Computed values

cubic cobalt digermanide (CoGe₂) (No. 225), (1 1 1) face, spin-paired calculation
functional: r2SCAN meta-GGA
surface formation energy: 0.99 J/m2

Sc4GaGe3O4 (P-42m), (111) surface
functional: r2SCAN meta-GGA
surface formation energy: 0.92 J/m2

(2 0 1)-oriented orthorhombic KAuH₃ surface (No. 65)
functional: r2SCAN+rVV10
surface formation energy: 0.23 J/m2

(1 1 2̄)-oriented monoclinic HfZrCu surface (No. 12)
functional: r2SCAN meta-GGA
surface formation energy: 1.96 J/m2

(3 1 1)-oriented cubic Sc₆Al₂N surface (No. 225)
functional: r2SCAN meta-GGA
surface formation energy: 1.55 J/m2

Pt6GaAl (Fm-3m), (111) surface
functional: r2SCAN meta-GGA
surface formation energy: 1.69 J/m2

(112̄6)-oriented hexagonal Zr₂TaB₆ surface (No. 191)
functional: r2SCAN meta-GGA
surface formation energy: 2.63 J/m2

orthorhombic silicon monosulfide (SiS) (No. 36), (0 1 0) face
functional: r2SCAN+D4
surface formation energy: 0.11 J/m2